First-principles data

DFT-r2SCAN run on Ti2Pd3Cu4 in C2/m finished: L* (CIELAB colour) = 79, CIELAB a* = 0.00, b* = -2, CIELAB chroma C* = 2
DFT-r2SCAN run on LaBe3As3 in Pnma, no. 62 finished: average volume per atom = 18 Å^3/atom
DFT-r2SCAN run on Mg2Sb in P4/nmm, no. 129 finished: mean atoms-in-molecules (AIM) basin volume for Mg = 8.8 Å³, mean atoms-in-molecules (AIM) basin volume for Sb = 54.3 Å³
r2SCAN+U run on Ni6OF11 in Amm2, no. 38 finished: on-site magnetic moment m_O = 0.82 μ_B
DFT-r2SCAN run on NaB12CP in Ima2, no. 46 finished: valence-band separation Ev1 − Ev2 = 0.43 eV
r2SCAN+rVV10 run on Ca3MgTe4 in Cmmm, no. 65 finished: formation energy = -1.7 eV/atom
DFT-r2SCAN run on Pd6CuZn2 in P4_2/mnm, no. 136 finished: interband ε2 averaged over 800–2500 nm = 53
GW (G₀W₀@r2SCAN) run on InWO4 in Cmmm, no. 65 finished: theoretical band-gap energy = 1.6 eV
DFT-r2SCAN run on Ba3Cr2O6 in R-3c finished: asymptotic Curie temperature = -263 K
DFT-r2SCAN run on Hf2Pd2GaBi in I-42d, no. 122 finished: electron density-of-states effective mass = 0.68 mₑ, conduction-band effective DOS at 300 K = 1.4e+19 cm^-3, energy separation to the next conduction band = 0.63 eV, hole effective mass mh* = 0.65 mₑ, hole DOS mass mdh = 1.8 mₑ, valence-band effective DOS at 300 K = 6.1e+19 cm^-3
r2SCAN+rVV10 run on Rb2MnSe3 in Cmcm, no. 63 finished: theoretical band-gap energy = 0.0 eV
DFT-r2SCAN run on CaThSi2O7 in C2, no. 5 finished: formation energy = -3.4 eV/atom